crystal	symmetry	system	functional	total energy per atom referenced to zero strain [meV per atom]	average in-plane stress (tensile positive) [GPa]
trigonal In<sub>2</sub>CS	P3m1	biaxially strained by +1% in the (0001) plane	PBE	2.012	1.580